{"formula": "ordered Ga0.5Al0.5N(11-20) surface", "sg": "P3m1, #156", "case": "7.9 Å thick", "xc": "PBE", "electron affinity (EA) [eV]": 3.64}
{"formula": "Ga3AsSb2(11-20) surface", "sg": "P3m1, #156", "case": "8.5 Å thick", "xc": "PBEsol", "electron affinity (EA) [eV]": 4.02}
{"formula": "ordered Sn0.5Si0.5O2(100) surface", "sg": "P-421m, #113", "case": "9.1 Å thick", "xc": "PBE", "electron affinity (EA) [eV]": 5.55}
{"formula": "Zn2AsBr", "case": "2D sheet", "xc": "LDA", "remark": "doubtful", "electron affinity (EA) [eV]": 4.20}
{"formula": "In2AlAs3(11-20) surface", "sg": "P3m1, #156", "case": "4.3 Å thick", "xc": "PBE", "electron affinity (EA) [eV]": 3.61}
{"formula": "BNbO4(110) surface", "sg": "I41/amd, #141", "case": "6.6 Å thick", "xc": "PBEsol", "electron affinity (EA) [eV]": 5.12}
{"formula": "ZnSiN2 (zinc silicon nitride)", "sg": "P3m1, #156", "case": "(11-20) face, 10.7 Å thick", "xc": "PBEsol", "electron affinity (EA) [eV]": 4.06}
{"formula": "rock-salt YN", "sg": "Fm-3m", "case": "(001) surface, 12.3 Å film", "xc": "HSE06@PBE", "electron affinity (EA) [eV]": 2.60}
{"formula": "ordered Ge0.75Si0.25(10-10) surface", "sg": "P63mc, #186", "case": "7.0 Å layer with hydrogen surface passivation", "xc": "PBE", "electron affinity (EA) [eV]": 3.57}
{"formula": "NaNbO3", "sg": "R3c", "case": "(11-20) surface, 8.2 Å film", "xc": "PBE", "electron affinity (EA) [eV]": 4.32}
{"formula": "Os2P2NCl(010) surface", "sg": "Pc, #7", "case": "5.6 Å thick", "xc": "LDA", "electron affinity (EA) [eV]": 4.92}
{"formula": "PbSnSSe(11-20) surface", "sg": "R3m, #160", "case": "6.4 Å thick", "xc": "r²SCAN", "electron affinity (EA) [eV]": 3.91}
{"formula": "Na2CoGaO4(010) surface", "sg": "C2/m, #12", "case": "5.9 Å thick", "xc": "vdW-DF-cx", "electron affinity (EA) [eV]": 3.25}
{"formula": "alpha-SnO", "sg": "P4/nmm", "case": "sheet, 3 layers", "xc": "PBE+D3", "electron affinity (EA) [eV]": 3.56, "experiment": "SnO (P4/nmm): electron affinity 3.8 eV (printed film about 4 nm thick, UPS)"}
{"formula": "CdI2 (cadmium diiodide)", "case": "2D sheet", "xc": "BLYP+D3(BJ)", "electron affinity (EA) [eV]": 3.63}
{"formula": "Hg3Zn2CdS3Se3(10-10) surface", "sg": "P31m, #157", "case": "12.4 Å thick", "xc": "PBEsol", "electron affinity (EA) [eV]": 4.70}
{"formula": "cubic diamond (carbon)", "case": "(111) face, 8.2 Å layer with hydrogen surface passivation", "xc": "PBEsol", "electron affinity (EA) [eV]": 0.85}
{"formula": "GaAlNAs(11-20) surface", "sg": "R3m, #160", "case": "7.0 Å thick", "xc": "LDA", "electron affinity (EA) [eV]": 4.28}
{"formula": "β-trisilicon tetranitride(0001) surface", "sg": "P63/m, #176", "case": "4.4 Å thick", "xc": "LDA", "electron affinity (EA) [eV]": 4.88, "experiment": "Si3N4 (amorphous): electron affinity 2.1 eV"}
{"formula": "orthorhombic thallium monofluoride", "sg": "Pbcm, #57", "case": "2D sheet, number of layers: 1", "xc": "LDA", "electron affinity (EA) [eV]": 2.56}
{"formula": "GaAlAs2", "sg": "P3m1", "case": "(11-20) surface, 10.0 Å film", "xc": "HSEsol", "electron affinity (EA) [eV]": 3.81}
{"formula": "GaS (gallium monosulfide)", "sg": "R-3m, #166", "case": "2D sheet, number of layers: 2", "xc": "HSE06@PBE", "electron affinity (EA) [eV]": 3.48}
{"formula": "AlB2N3(11-20) surface", "sg": "P3m1, #156", "case": "8.2 Å thick", "xc": "HSE06@PBE", "electron affinity (EA) [eV]": 2.57}
{"formula": "InGaS2", "sg": "P-3m1", "case": "sheet, 2 layers", "xc": "PBEsol+D3(BJ)", "electron affinity (EA) [eV]": 4.27}
{"formula": "ordered Mg0.2Cd0.2Hg0.6S(100) surface", "sg": "Imm2, #44", "case": "8.3 Å thick", "xc": "PBE0", "electron affinity (EA) [eV]": 4.02}
{"formula": "LiAgTa2Te6(010) surface", "sg": "C2/m, #12", "case": "7.3 Å thick", "xc": "PBEsol", "electron affinity (EA) [eV]": 4.81}
{"formula": "LiAsSe2(010) surface", "sg": "Cc, #9", "case": "8.1 Å thick", "xc": "PW91", "electron affinity (EA) [eV]": 4.54}
{"formula": "β-gallium sesquiselenide(010) surface", "case": "17.5 Å thick", "xc": "HSE06@PBE", "electron affinity (EA) [eV]": 3.76}
{"formula": "ordered InTe0.5Se0.25S0.25", "case": "2D sheet", "xc": "PBE+D3(BJ)", "remark": "doubtful", "electron affinity (EA) [eV]": 4.13}
{"formula": "ordered Mg0.6Zn0.4O(100) surface", "sg": "C2/m, #12", "case": "17.3 Å thick", "xc": "r²SCAN", "electron affinity (EA) [eV]": 4.99}
{"formula": "SrTe (strontium monotelluride)", "case": "(001)-oriented film, thickness of about 13 Å, with substitution of the outermost Sr by Ba", "xc": "LAK", "electron affinity (EA) [eV]": 2.17}
{"formula": "Ta2O5", "sg": "Cmmm", "case": "(010) surface, 6.6 Å film", "xc": "PBEsol", "electron affinity (EA) [eV]": 3.84, "experiment": "Ta2O5 (phase not stated): electron affinity 3.3 eV"}